Computed values

According to PBEsol on rescaled r2SCAN geometries, an excess hydrogen atom in a-Cu60Zr40 (mean across supercells, equilibrium occupancy θ = 0.5 at the most stable site, ideal H2 gas) (remark: the same calculation in r2SCAN missed its lab check on diffusion barriers; a learned potential made the glass) has a base-10 logarithm of the gas pressure in bar at 25 °C of -25.1, a base-10 logarithm of the gas pressure in bar at 100 °C of -18.7 and a base-10 logarithm of the gas pressure in bar at 400 °C of -7.2.

At the RPBE level, intergranular diffusion of Pd along the Σ5 (210)[001] symmetrical tilt boundary in fcc Rh (remark: the same calculation in r2SCAN missed its lab check) shows a segregation energy from the Rh lattice interior, most stable bulk site as reference (negative = stable segregation) of -0.40 eV.

According to DD-PBE0 on HSE06 geometries, a Ni-on-Zr substitution in monoclinic O2Zr [P21/c, monoclinic] (charge +2, spin 1, about C1 symmetry, nucleus: Ni with 6 O at 1.84 to 2.00 Å, part of the defect, 1.92 Å from the atom with the most spin) (remark: a lower, rearranged state exists) has a Voronoi spin population of the atom of -0.033 electrons.

At the level of a collision-limit estimate on ωB97M-V//PBE0-D3(BJ), the gas-phase reaction GaCl3(py) → GaCl3 + pyridine (py: pyridine) (remark: not checked against measurements) shows an upper limit of log10 k∞ (k∞ in s⁻¹) at 200 °C of 2.3.